Computed values

With rev-vdW-DF2, we obtain for CCHCHCC adsorbed on Mo(321) a shortest adsorbate-to-substrate C–Mo bond distance of 2.03 angstrom, a max. C-C bond length (adsorbate) of 1.46 angstrom and an adsorbate C–H bond length of 1.10 angstrom.